Computed values

TiNi4Al5 in P4/mmm, (110) surface, 8.0 Å film / HSE12s / theoretical energy band gap: 0.0 eV
tetragonal Pt5SbZr in #123, Ta replacing Zr, 1 in 4 / r2SCAN+SOC / electronic DOS in a window of about ±0.4 eV centered on the Fermi energy: 0.494 states/eV per atom
tetragonal KSe2Tl in #140, (100) face, 12.0 Å film / TASK / E_vac − E_VBM: 5.9 eV
Cu2GeSTe2 in Imm2, (100) surface, 6.2 Å film / DFT (PBEsol) / surface formation energy: 0.4 J m⁻²
tetragonal Cu3InSn4Sr2 in #115, Li replacing Cu (5-fold site), 1 in 12 / HSE06 hybrid DFT / substitution energy E_sub: -0.3 eV
theta-Al2Cu in #140, (101) face, 5.6 Å film / r2SCAN meta-GGA / electronic DOS in a window of about ±0.2 eV centered on the Fermi energy: 0.378 states/eV per atom
Ge6C in C2/m / r2SCAN meta-GGA / electronic DOS in a window of about ±0.4 eV centered on the Fermi energy: 0.054 states/eV per atom
rhombohedral CoPd3Se6 in #148, Pt replacing Pd (8-fold site), 1 in 12 / r2SCAN meta-GGA / cell parameter a: 6.367 Å / average bond length at the dopant site (8 nearest neighbors): 2.682 Å / lattice volume change on a per-atom basis: -0.249 %
tetragonal AlTi5Zn4 in #123, (110) face, 5.9 Å film / DFT (PBEsol) (remark: doubtful) / net spin moment: 0.0 μB/atom
orthorhombic Ca3O4Zn in #31 / HISS / theoretical widest gap in the density of states around EF: 4.716 eV / theoretical energy gap between occupied and unoccupied states: 4.716 eV
rhombohedral NiRu5 in #155, (10-10) face, 8.0 Å film / HSE06 hybrid DFT (remark: doubtful: it includes the strain energy of another functional's geometry) / surface formation energy: 3.4 J m⁻²
hexagonal Al5Ba4CaSn in #187, Zn replacing Sn, 1 in 4 / PET-MAD-S 1.6 (machine-learned potential) / substitution energy E_sub: 2.1 eV